DFT results

When O at the (10-11)[1-210] symmetric tilt grain boundary in hcp Ru (1.52 solute atoms per nm²) is calculated with r²SCAN (remark: this method missed its lab check), the minimum segregation energy over all sites, relative to the most stable bulk Ru site (negative if bound) is -0.85 eV.